When ZnS (F-43m) is measured, the shear modulus is 32.3 GPa (sphalerite, isotropic polycrystal average), the Young's modulus is 75 GPa (zincblende), the C11 is 98.1 GPa (zinc blende), the C12 is 65.3 GPa (cubic, 293 K) and the C44 is 44.6 GPa (cubic). At the PBE level, zinc blende ZnS shows a shear modulus (Hill average) of 32.92 GPa, a Young's modulus (Hill average) of 85.09 GPa, an elastic constant C11 of 95.22 GPa, an elastic constant C12 of 54.87 GPa and an elastic constant C44 of 45.70 GPa.

At the r2SCAN level, an isolated sheet of HfPtSSe<sub>3</sub> (remark: doubtful) shows an ionization energy of 5.66 eV.

At the PBEsol level, Mg<sub>2</sub>HgSeTe<sub>2</sub> (I-4m2, no. 119) (+3.6% biaxial strain parallel to (001), zero out-of-plane strain) shows a mean distance to the nearest neighbour of 2.766 Å, a shortest distance from Hg to its first shell of neighbours of 2.868 Å and a longest distance from Hg to its first shell of neighbours of 2.868 Å.

According to r2SCAN, Ba<sub>4</sub>HfZrTi<sub>2</sub>O<sub>12</sub> (Amm2, no. 38) (-1% equibiaxial strain in (100)) (remark: doubtful: the result may have an error that comes from the set-up or the analysis) has a mean electron effective mass of 1.19 m_e.

At the HSE06@PBE level, Al<sub>2</sub>PAs (P-4m2, no. 115) (uniaxial ε_[110] = +2%, ε<sub>⊥</sub> = 0) shows a calculated band gap of 2.10 eV.

According to rev-vdW-DF2, WMoTa<sub>2</sub>S<sub>8</sub> (P3m1, no. 156) (pressurized to 3 GPa) has a volume of 17.7 Å³/atom.

At the r2SCAN level, InGaO3 (C2/m) shows a density of 6.701 g/cm³, a mean distance to the nearest neighbour of 1.968 Å, a lattice constant a of 11.22 Å, a lattice constant b of 3.140 Å, a lattice constant c of 6.756 Å and a β of the conventional cell of 104.5 °.

At the RPBE level, HfRuN<sub>2</sub> (P3m1, no. 156) (remark: doubtful: the cells may differ in a second way, such as a distortion that only some of them made, so their differences needn't come from the stated change) shows a formation energy of -0.22 eV/atom.

At the SevenNet-0 (machine-learned potential) level, TaNbV<sub>4</sub> (F-43m, no. 216) shows a formation energy of -0.09 eV/atom.

At the LDA level, In2SeS (P-6m2) (remark: doubtful: the gap is so narrow that the bands may be inverted) shows a mean electron effective mass of 0.06 m_e.

At the PET-OMAD-S (machine-learned potential) level, CsAgPb<sub>2</sub>I<sub>6</sub> (P4/mmm, no. 123) shows a lowest optical phonon at the zone centre (negative if imaginary) of -63.37 cm⁻¹.

According to PBEsol, Cs2Pb2Cl3Br3 (P-4m2) (at 4 GPa) has a lattice constant a of 5.481 Å, a lattice constant c of 11.11 Å, a density of 5.108 g/cm³, a mean distance to the nearest neighbour of 2.932 Å, a shortest distance from Cl to its first shell of neighbours of 2.693 Å and a longest distance from Cl to its first shell of neighbours of 2.755 Å.

According to MACE-MPA-0 (machine-learned potential), Al<sub>2</sub>NP (R3m, no. 160) (-1.5% equibiaxial strain in (0001)) (remark: without LO-TO splitting) has a highest zone-center phonon frequency of 633 cm-1.

At the PBE level, KLiTa<sub>2</sub>O<sub>6</sub> (Pmm2, no. 25) (+1.6% [010] uniaxial strain) (remark: doubtful) shows a hole mass (harmonic mean over directions) of 1.681 m_e.

At the r2SCAN level, Pd<sub>2</sub>GeSi (Cm, no. 8) (remark: doubtful: it includes the strain energy of another functional's geometry) shows a formation energy of -0.45 eV/atom.

At the MACE-MPA-0 (machine-learned potential) level, Pb<sub>2</sub>SnTiO<sub>6</sub> (R3m, no. 160) shows a volume of 13.5 Å³/atom.